Calculated properties

AlBN2 (R3m), neutral Al-on-B antisite, 28-atom cell, from the pure elements
functional: r²SCAN
formation energy: -1.6 eV

HfZr3Ti2N6 (P-3m1), neutral V(Zr) center (site 1 of 2), 48-atom cell, from the pure elements
functional: SevenNet-0 (machine-learned potential)
formation energy: 2.8 eV

zinc-blende aluminium nitride, neutral N(i) center, 54-atom cell, Al-rich
functional: GGA-PBEsol
formation energy: 7.9 eV

Sn2GeSi (P3m1), neutral V(Sn) center (next to 4 Sn), 32-atom cell, from the pure elements
functional: RPBE
remark: doubtful: it includes the strain energy of another functional's geometry
formation energy: 0.0 eV

Mo2RuCo (P4/mmm), neutral Ru-on-Mo antisite, 32-atom cell, from the pure elements
functional: PET-OMat-S (machine-learned potential)
formation energy: 0.0 eV

akimotoite (magnesium metasilicate) (R-3), neutral H(i) center, 40-atom cell, from the pure elements
functional: LDA
formation energy: 4.6 eV

HfZrS2Te2 (Pm), neutral H(i) center, 24-atom cell, from the pure elements
functional: PET-OMAD-S (machine-learned potential)
remark: doubtful: it includes the strain energy of another functional's geometry
formation energy: 0.6 eV

In2GaP3 (P3m1), neutral In(P) center (next to 4 In), under +0.5% of biaxial strain in the (0001) plane ({111} on the underlying cubic axes), 24-atom cell, from the pure elements
functional: GGA-PBEsol
remark: doubtful
formation energy: 2.2 eV

2H-MoS2 (P63/mmc), neutral S-on-Mo antisite, 24-atom cell, S-rich
functional: PBE+D3(BJ)
formation energy: 2.9 eV

KNaMg2As2 (P4mm), neutral V(Mg) center, 24-atom cell, from the pure elements
functional: GGA-PBE
remark: doubtful: it includes the strain energy of another functional's geometry
formation energy: 2.9 eV

InAl4P3As2 (Cm), neutral Al(i) center, 30-atom cell, from the pure elements
functional: MACE-MPA-0 (machine-learned potential)
remark: doubtful
formation energy: 1.9 eV

In4GaAs5 (Cm), neutral V(In) center (site 1 of 4), 30-atom cell, from the pure elements
functional: LDA
remark: doubtful: it includes the strain energy of another functional's geometry
formation energy: 3.4 eV

SnPtS2Se2 (P3m1), neutral Sn(Pt) center, 24-atom cell, from the pure elements
functional: GGA-PBEsol
remark: doubtful: it includes the strain energy of another functional's geometry
formation energy: -0.2 eV

Sc3GaC (Pm-3m), neutral Sc(Ga) center, 35-atom cell, from the pure elements
functional: LDA
remark: doubtful: it includes the strain energy of another functional's geometry
formation energy: 3.5 eV

hafnium zirconate (I41/a), neutral Zr(Hf) center, 24-atom cell, from the pure elements
functional: GGA-PBEsol
formation energy: 0.1 eV

In3GaAl2As6 (P3m1), neutral H interstitial, 36-atom cell, from the pure elements
functional: PBEsol+D3(BJ)
remark: doubtful: it includes the strain energy of another functional's geometry
formation energy: 1.2 eV

ZrTi4N5 (C2/m), neutral Zr(Ti) center (site 1 of 2), 30-atom cell, from the pure elements
functional: r²SCAN
formation energy: 0.3 eV

lead dichloride (Fm-3m), neutral V(Pb) center, 24-atom cell, Cl-rich
functional: MACE-MPA-0 (machine-learned potential)
formation energy: 1.1 eV

α-elemental boron, neutral B(i) center, 48-atom cell, from the pure elements
functional: r²SCAN
formation energy: 5.1 eV

zirconium titanate (P21/m), neutral V(O) center (site 1 of 4), 24-atom cell, from the pure elements
functional: GGA-PBE
remark: doubtful: it includes the strain energy of another functional's geometry
formation energy: 5.9 eV

NiFe (R-3m), neutral V(Fe) center, 32-atom cell, Ni-rich
functional: PET-OMat-S (machine-learned potential)
formation energy: 1.5 eV

In5Al2As7 (Cm), neutral V(As) center (site 1 of 7), 42-atom cell, from the pure elements
functional: GGA-PBE
remark: doubtful
formation energy: 2.1 eV

PbMgSeTe (R3m), neutral V(Te) center, 28-atom cell, from the pure elements
functional: GGA-PBE
formation energy: 1.8 eV

GeSb2Se2Te2 (R3m), neutral V(Te) center (next to 3 Sb), 28-atom cell, from the pure elements
functional: LDA
remark: doubtful: it includes the strain energy of another functional's geometry
formation energy: 1.8 eV

FeSi-type ruthenium monosilicide, neutral Ru(Si) center, 32-atom cell, Si-rich
functional: GGA-PBEsol
remark: doubtful: it includes the strain energy of another functional's geometry
formation energy: 4.4 eV

TaNb3 (Fm-3m), neutral H(i) center, 32-atom cell, Ta-rich
functional: revPBE
remark: doubtful: it includes the strain energy of another functional's geometry
formation energy: -0.4 eV

Ti4Nb3Al9 (P4/mmm), neutral V(Nb) center (site 1 of 2), 32-atom cell, from the pure elements
functional: r²SCAN
formation energy: 1.8 eV

Pb2SeTe (P-1), neutral Pb-on-Te antisite (site 2 of 2), 24-atom cell, from the pure elements
functional: rSCAN
remark: doubtful: it includes the strain energy of another functional's geometry
formation energy: 2.4 eV

Hf2CN (R-3m), neutral V(C) center, 28-atom cell, from the pure elements
functional: PW91
remark: doubtful: it includes the strain energy of another functional's geometry
formation energy: 2.1 eV

open-framework elemental silicon (Si24), neutral V(Si) center (site 1 of 3), 36-atom cell, from the pure elements
functional: PW91
remark: doubtful: it includes the strain energy of another functional's geometry
formation energy: 3.4 eV

TaWS2Se2 (P-6m2), neutral Se interstitial, 24-atom cell, from the pure elements
functional: PBE+D3(BJ)
formation energy: 2.3 eV

ZrTa2C3 (P-3m1), neutral V(Ta) center, 24-atom cell, from the pure elements
functional: PET-MAD-S 1.6 (machine-learned potential)
formation energy: 5.8 eV